Simulation summary

compound & case & functional & remark & hydrogen binding energy with respect to interstitial H 5.0 Å into amorphous SiO$_2$ (positive = bound), Fermi level at the valence-band maximum of amorphous InGaZnO$_4$ [eV] & E$_b$(H) referenced to H interstitial 5.0 Å inside a-SiO$_2$, bound > 0, E$_F$ = midgap of a-InGaZnO$_4$ [eV] & E$_b$(H) referenced to H interstitial 5.0 Å inside a-SiO$_2$, bound > 0, E$_F$ = E$_C$ of a-InGaZnO$_4$ [eV] \\
\hline
N on O's site with added H near the interface of amorphous SiO2 on amorphous InGaZnO4 (model 2) & 1.8 Å into the amorphous SiO2 from interface 1 & r2SCAN meta-GGA & one site in one model; not checked against measurements & 0.74 & 2.08 & 2.84 \\